Calculated properties

- titanium carbide (Ti₃C) in Immm: r²SCAN average net Bader charge per Ti atom 0.82 e, average net Bader charge per C atom -2.47 e
- Cu₅ZnGa₂ intermetallic in I4/mmm: r²SCAN average net Bader charge per Cu atom -0.11 e, average net Bader charge per Zn atom 0.18 e, average net Bader charge per Ga atom 0.18 e
- C₁₇H₁₂FNO₃ in P2₁: r2SCAN+rVV10 average net Bader charge per C atom 0.28 e, average net Bader charge per H atom 0.07 e, average net Bader charge per O atom -1.20 e, average net Bader charge per N atom -1.28 e, average net Bader charge per F atom -0.70 e
- SbSeTe₂Y₄ in P2/m: r2SCAN+rVV10 average net Bader charge per Y atom 1.67 e, average net Bader charge per Sb atom -1.93 e, average net Bader charge per Te atom -1.50 e, average net Bader charge per Se atom -1.74 e
- barium praseodymium niobium oxide (Ba₂PrNbO₆) in P2₁/c: r²SCAN average net Bader charge per Ba atom 1.58 e, average net Bader charge per Pr atom 2.17 e, average net Bader charge per Nb atom 2.87 e, average net Bader charge per O atom -1.37 e
- potassium scandium neptunium telluride (K₃ScNp₂Te₆) in C2/m: r2SCAN+rVV10 average net Bader charge per K atom 0.79 e, average net Bader charge per Sc atom 1.73 e, average net Bader charge per Np atom 1.68 e, average net Bader charge per Te atom -1.24 e
- ScHfRuAl intermetallic in P4mm: r²SCAN average net Bader charge per Sc atom 1.46 e, average net Bader charge per Hf atom 1.25 e, average net Bader charge per Ru atom -1.80 e, average net Bader charge per Al atom -0.90 e
- CaO₁₀S₃ in P2₁/c: r²SCAN average net Bader charge per Ca atom 1.74 e, average net Bader charge per S atom 3.97 e, average net Bader charge per O atom -1.37 e
- ScZr2As3 in C2/m: r²SCAN average net Bader charge per Sc atom 1.62 e, average net Bader charge per Zr atom 1.64 e, average net Bader charge per As atom -1.63 e
- C₁₃H₁₄Co in Pc: r2SCAN+rVV10 average net Bader charge per Co atom 0.76 e, average net Bader charge per C atom -0.11 e, average net Bader charge per H atom 0.04 e
- YZrZn intermetallic in Cmcm: r²SCAN average net Bader charge per Y atom 1.40 e, average net Bader charge per Zr atom -0.02 e, average net Bader charge per Zn atom -1.38 e
- ZrNb3O6 in R-3: r²SCAN average net Bader charge per Zr atom 2.65 e, average net Bader charge per Nb atom 1.72 e, average net Bader charge per O atom -1.30 e